According to ωB97M-V/SMD//B3LYP-D4, SiF₃-CH₂SiH₃ Si-C bond oxidation by the anion HO₂⁻ in aqueous solution, cluster model of SiC or SiCO (3 further explicit waters, etchant at 1 mol/L, multistep oxidation) (remark: this method missed its lab check) has an electronic energy of the reactant complex relative to the separated reactants of -27.2 kJ/mol, an electronic energy of the first intermediate relative to the separated reactants (adduct) of -102.8 kJ/mol, an electronic energy of the second transition state relative to the separated reactants (Si-O forms) of -78.3 kJ/mol, an electronic energy of the second intermediate relative to the separated reactants (adduct) of -83.5 kJ/mol and an electronic energy of the product complex relative to the separated reactants of -434.3 kJ/mol.
According to ωB97M-V/SMD//B3LYP-D4, aqueous-phase scission of the germanium–oxygen bond in Ge(OH)₃-OGe(OH)₃ (a molecular model for GeO₂) by H₃PO₄ (4 further explicit waters, etchant at 1 mol/L, associative path) (remark: this method missed its lab check) has an electronic energy of the reactant complex relative to the separated reactants of -70.4 kJ/mol, an electronic energy of the first transition state relative to the separated reactants (Ge-O forms) of -50.3 kJ/mol, an electronic energy of the first intermediate relative to the separated reactants (adduct) of -61.8 kJ/mol, an electronic energy of the second transition state relative to the separated reactants (H transfer) of -50.1 kJ/mol, an electronic energy of the second intermediate relative to the separated reactants (adduct) of -56.4 kJ/mol and an electronic energy of the third transition state relative to the separated reactants (Ge-O breaks) of -51.4 kJ/mol.